First-principles data

Compound & Symmetry & Method & Energy of formation [eV/atom] \\
\hline
LaGe$_{2}$SbTe$_{5}$ & P3m1 & rev-vdW-DF2 & -0.47 \\